O vacancy near the interface of SiO2 on the (0001) and (000-1) faces of 4H-SiC, 2.6 Å into the a-SiO2 from interface 1, (0001) Si face of 4H-SiC in contact with SiO2 by HISS (remark: one site in one model; shallow levels aren't counted) => equilibrium defect charge at EF − EV = 0, referenced to the 4H-SiC valence band 2 e, most stable charge state when EF lies at the CBM of 4H-SiC 0.00 e